First-principles data

Task: estimate the PBEsol result for SrPt<sub>5</sub> in P6/mmm.
Answer: phonon-limited electrical resistivity at 300 K in the lowest-resistivity direction 11.81 μΩ cm, ratio of the largest to the smallest principal resistivity 1.62, phonon-limited electrical resistivity at 77 K from the Ziman formula 3.22 μΩ cm, temperature coefficient of resistivity (TCR) due to electron-phonon scattering at 300 K 0.35 % per K, electron momentum relaxation time at 300 K (Drude model) 13.3 fs and plasma frequency (PBEsol) 4.82 eV

Task: estimate the r²SCAN result for BaIr2Si2 in I4/mmm.
Answer: phonon-limited electrical resistivity at 300 K in the lowest-resistivity direction 10.70 μΩ cm, ratio of the largest to the smallest principal resistivity 2.26, ρ<sub>ph</sub>(77 K) from Ziman's formula with r2SCAN 2.72 μΩ cm, r2SCAN relative temperature coefficient of the electron-phonon resistivity, d(ln ρ)/dT, at 300 K 0.38 % per K, Drude momentum relaxation time at T = 300 K calculated with r²SCAN 25.3 fs and intraband plasma energy at the r2SCAN level 3.37 eV

Q: What does PBEsol give for LiGa<sub>2</sub>Al<sub>2</sub> in I4/mmm?
A: The phonon-limited electrical resistivity at 300 K in the lowest-resistivity direction is 8.61 μΩ cm, the ratio of the largest to the smallest principal resistivity is 3.78, the phonon-limited electrical resistivity at 77 K from the Ziman formula is 1.83 μΩ cm, the temperature coefficient of resistivity (TCR) due to electron-phonon scattering at 300 K is 0.37 % per K, the electron momentum relaxation time at 300 K (Drude model) is 14.0 fs and the plasma frequency (PBEsol) is 5.54 eV.

Q: What does PBEsol give for PtHg<sub>4</sub> in Im-3m?
A: The phonon-limited electrical resistivity at 300 K in the lowest-resistivity direction is 20.61 μΩ cm, the ratio of the largest to the smallest principal resistivity is 1.00, the phonon-limited electrical resistivity at 77 K from the Ziman formula is 4.74 μΩ cm, the temperature coefficient of resistivity (TCR) due to electron-phonon scattering at 300 K is 0.34 % per K, the electron momentum relaxation time at 300 K (Drude model) is 22.1 fs and the plasma frequency (PBEsol) is 3.27 eV.

Q: What does r²SCAN give for PtTeSe in P-3m1?
A: The phonon-limited electrical resistivity at 300 K in the lowest-resistivity direction is 96.64 μΩ cm, the ratio of the largest to the smallest principal resistivity is 1.58, the ρ<sub>ph</sub>(77 K) from Ziman's formula with r2SCAN is 19.86 μΩ cm, the r2SCAN relative temperature coefficient of the electron-phonon resistivity, d(ln ρ)/dT, at 300 K is 0.35 % per K, the Drude momentum relaxation time at T = 300 K calculated with r²SCAN is 15.9 fs and the intraband plasma energy at the r2SCAN level is 1.67 eV.

Q: What does PBEsol give for Sc<sub>4</sub>N<sub>3</sub>S in R-3m?
A: The phonon-limited electrical resistivity at 300 K in the lowest-resistivity direction is 11.96 μΩ cm, the ratio of the largest to the smallest principal resistivity is 9.54, the phonon-limited electrical resistivity at 77 K from the Ziman formula is 0.59 μΩ cm, the temperature coefficient of resistivity (TCR) due to electron-phonon scattering at 300 K is 0.50 % per K, the electron momentum relaxation time at 300 K (Drude model) is 24.4 fs and the plasma frequency (PBEsol) is 3.43 eV.

Q: What does PBEsol give for TaIr<sub>2</sub>Zn in I4/mmm?
A: The phonon-limited electrical resistivity at 300 K in the lowest-resistivity direction is 4.03 μΩ cm, the ratio of the largest to the smallest principal resistivity is 5.93, the phonon-limited electrical resistivity at 77 K from the Ziman formula is 1.64 μΩ cm, the temperature coefficient of resistivity (TCR) due to electron-phonon scattering at 300 K is 0.352 % per K, the electron momentum relaxation time at 300 K (Drude model) is 17.1 fs and the plasma frequency (PBEsol) is 5.63 eV.

Q: What does PBEsol give for HfBH in R-3m?
A: The phonon-limited electrical resistivity at 300 K in the lowest-resistivity direction is 5.50 μΩ cm, the ratio of the largest to the smallest principal resistivity is 1.21 and the square-wire resistivity ρ (w = 8 nm, T = 300 K) is 25.7 μΩ cm.

Task: estimate the PBEsol result for LaNiN in P4<sub>2</sub>/mmc.
Answer: phonon-limited electrical resistivity at 300 K in the lowest-resistivity direction 72.10 μΩ cm, ratio of the largest to the smallest principal resistivity 1.35, phonon-limited electrical resistivity at 77 K from the Ziman formula 12.82 μΩ cm, temperature coefficient of resistivity (TCR) due to electron-phonon scattering at 300 K 0.38 % per K, electron momentum relaxation time at 300 K (Drude model) 13.3 fs and plasma frequency (PBEsol) 2.05 eV

Q: What does PBEsol give for BaRuRhB2 in I-4m2?
A: The phonon-limited electrical resistivity at 300 K in the lowest-resistivity direction is 37.17 μΩ cm, the ratio of the largest to the smallest principal resistivity is 10.44, the phonon-limited electrical resistivity at 77 K from the Ziman formula is 6.86 μΩ cm, the temperature coefficient of resistivity (TCR) due to electron-phonon scattering at 300 K is 0.40 % per K, the electron momentum relaxation time at 300 K (Drude model) is 6.5 fs and the plasma frequency (PBEsol) is 3.76 eV.

Q: What does PBEsol give for Ti4N3 in R-3m?
A: The phonon-limited electrical resistivity at 300 K in the lowest-resistivity direction is 43.00 μΩ cm, the ratio of the largest to the smallest principal resistivity is 1.45, the phonon-limited electrical resistivity at 77 K from the Ziman formula is 3.57 μΩ cm, the temperature coefficient of resistivity (TCR) due to electron-phonon scattering at 300 K is 0.454 % per K, the electron momentum relaxation time at 300 K (Drude model) is 8.2 fs and the plasma frequency (PBEsol) is 3.31 eV.

Q: What does PBEsol give for TcRh<sub>2</sub> in R-3m?
A: The phonon-limited electrical resistivity at 300 K in the lowest-resistivity direction is 8.79 μΩ cm, the ratio of the largest to the smallest principal resistivity is 2.37, the phonon-limited electrical resistivity at 77 K from the Ziman formula is 1.42 μΩ cm, the temperature coefficient of resistivity (TCR) due to electron-phonon scattering at 300 K is 0.37 % per K, the electron momentum relaxation time at 300 K (Drude model) is 7.5 fs and the plasma frequency (PBEsol) is 7.75 eV.

Task: estimate the PBEsol result for BaIr<sub>2</sub>In<sub>9</sub> in P6/mmm.
Answer: phonon-limited electrical resistivity at 300 K in the lowest-resistivity direction 24.95 μΩ cm, ratio of the largest to the smallest principal resistivity 1.90, phonon-limited electrical resistivity at 77 K from the Ziman formula 8.10 μΩ cm, temperature coefficient of resistivity (TCR) due to electron-phonon scattering at 300 K 0.341 % per K, electron momentum relaxation time at 300 K (Drude model) 18.4 fs and plasma frequency (PBEsol) 2.70 eV

Task: estimate the PBEsol result for NiZnSb in F-43m.
Answer: phonon-limited electrical resistivity at 300 K in the lowest-resistivity direction 7.68 μΩ cm, ratio of the largest to the smallest principal resistivity 1.00, phonon-limited electrical resistivity at 77 K from the Ziman formula 1.28 μΩ cm, temperature coefficient of resistivity (TCR) due to electron-phonon scattering at 300 K 0.36 % per K, electron momentum relaxation time at 300 K (Drude model) 14.1 fs and plasma frequency (PBEsol) 6.72 eV

Task: estimate the PBEsol result for anti-NiAs-type RhB.
Answer: phonon-limited electrical resistivity at 300 K in the lowest-resistivity direction 5.74 μΩ cm, ratio of the largest to the smallest principal resistivity 1.53, phonon-limited electrical resistivity at 77 K from the Ziman formula 0.88 μΩ cm, temperature coefficient of resistivity (TCR) due to electron-phonon scattering at 300 K 0.41 % per K, electron momentum relaxation time at 300 K (Drude model) 28.4 fs and plasma frequency (PBEsol) 4.81 eV

Q: What does PBEsol give for Sr<sub>2</sub>Cu<sub>2</sub>Br in P-6m2?
A: The phonon-limited electrical resistivity at 300 K in the lowest-resistivity direction is 11.55 μΩ cm, the ratio of the largest to the smallest principal resistivity is 245.76, the phonon-limited electrical resistivity at 77 K from the Ziman formula is 3.42 μΩ cm, the temperature coefficient of resistivity (TCR) due to electron-phonon scattering at 300 K is 0.35 % per K, the electron momentum relaxation time at 300 K (Drude model) is 19.1 fs and the plasma frequency (PBEsol) is 3.85 eV.

Q: What does PBEsol give for K2AcNb3O9 in P4/mmm?
A: The phonon-limited electrical resistivity at 300 K in the lowest-resistivity direction is 22.15 μΩ cm, the ratio of the largest to the smallest principal resistivity is 3.45, the phonon-limited electrical resistivity at 77 K from the Ziman formula is 2.34 μΩ cm, the temperature coefficient of resistivity (TCR) due to electron-phonon scattering at 300 K is 0.448 % per K, the electron momentum relaxation time at 300 K (Drude model) is 15.1 fs and the plasma frequency (PBEsol) is 3.35 eV.

Task: estimate the PBEsol result for NiPdZn<sub>2</sub> in P4/mmm.
Answer: phonon-limited electrical resistivity at 300 K in the lowest-resistivity direction 2.63 μΩ cm, ratio of the largest to the smallest principal resistivity 2.02, phonon-limited electrical resistivity at 77 K from the Ziman formula 0.68 μΩ cm, temperature coefficient of resistivity (TCR) due to electron-phonon scattering at 300 K 0.36 % per K, electron momentum relaxation time at 300 K (Drude model) 28.6 fs and plasma frequency (PBEsol) 6.57 eV

Q: What does PBEsol give for ZrIn in P4/mmm?
A: The phonon-limited electrical resistivity at 300 K in the lowest-resistivity direction is 12.87 μΩ cm, the ratio of the largest to the smallest principal resistivity is 2.52, the phonon-limited electrical resistivity at 77 K from the Ziman formula is 2.79 μΩ cm, the temperature coefficient of resistivity (TCR) due to electron-phonon scattering at 300 K is 0.35 % per K, the electron momentum relaxation time at 300 K (Drude model) is 12.1 fs and the plasma frequency (PBEsol) is 5.02 eV.

Q: What does PBEsol give for LiIrPtAl in F-43m?
A: The phonon-limited electrical resistivity at 300 K in the lowest-resistivity direction is 2.37 μΩ cm, the ratio of the largest to the smallest principal resistivity is 1.00, the phonon-limited electrical resistivity at 77 K from the Ziman formula is 0.38 μΩ cm, the temperature coefficient of resistivity (TCR) due to electron-phonon scattering at 300 K is 0.38 % per K, the electron momentum relaxation time at 300 K (Drude model) is 38.8 fs and the plasma frequency (PBEsol) is 7.30 eV.

Q: What does PBEsol give for ThPt2 in I4/mmm?
A: The phonon-limited electrical resistivity at 300 K in the lowest-resistivity direction is 5.19 μΩ cm, the ratio of the largest to the smallest principal resistivity is 1.53, the phonon-limited electrical resistivity at 77 K from the Ziman formula is 1.17 μΩ cm, the temperature coefficient of resistivity (TCR) due to electron-phonon scattering at 300 K is 0.35 % per K, the electron momentum relaxation time at 300 K (Drude model) is 31.5 fs and the plasma frequency (PBEsol) is 5.14 eV.

Q: What does r²SCAN give for CaNi<sub>2</sub>Si<sub>2</sub> in I4/mmm?
A: The phonon-limited electrical resistivity at 300 K in the lowest-resistivity direction is 12.32 μΩ cm, the ratio of the largest to the smallest principal resistivity is 1.10, the ρ<sub>ph</sub>(77 K) from Ziman's formula with r2SCAN is 1.73 μΩ cm, the r2SCAN relative temperature coefficient of the electron-phonon resistivity, d(ln ρ)/dT, at 300 K is 0.382 % per K, the Drude momentum relaxation time at T = 300 K calculated with r²SCAN is 12.3 fs and the intraband plasma energy at the r2SCAN level is 5.51 eV.

Task: estimate the PBEsol result for Th2TcAl3 in R-3m.
Answer: phonon-limited electrical resistivity at 300 K in the lowest-resistivity direction 39.70 μΩ cm, ratio of the largest to the smallest principal resistivity 1.44, phonon-limited electrical resistivity at 77 K from the Ziman formula 9.16 μΩ cm, temperature coefficient of resistivity (TCR) due to electron-phonon scattering at 300 K 0.36 % per K, electron momentum relaxation time at 300 K (Drude model) 11.7 fs and plasma frequency (PBEsol) 2.89 eV

Q: What does PBEsol give for ScCuSiH in P-6m2?
A: The phonon-limited electrical resistivity at 300 K in the lowest-resistivity direction is 11.57 μΩ cm, the ratio of the largest to the smallest principal resistivity is 1.88, the phonon-limited electrical resistivity at 77 K from the Ziman formula is 2.04 μΩ cm, the temperature coefficient of resistivity (TCR) due to electron-phonon scattering at 300 K is 0.42 % per K, the electron momentum relaxation time at 300 K (Drude model) is 9.8 fs and the plasma frequency (PBEsol) is 5.45 eV.